[transition-state theory on optB88-vdW//r²SCAN+rVV10] amorphous SiO2 with 4.1 OH per nm², tricarbonyl(trimethylenemethane)ruthenium adsorbed on a full inhibitor layer of 2,2,6,6-tetramethyl-3,5-heptanedione (enol) (bound by Hthd + OH* → C11H19O2* + H2O; 1.4 per nm²), less one molecule per cell,, 1.45 nm² cell, gas at 10 Pa (remark: not checked against measurements; one patch of a glass that a learned potential made; the slab has a lower form; with estimated vibrations): log₁₀ of the equilibrium fractional surface coverage of the undissociated molecule at 250 °C, reactions excluded = -4.5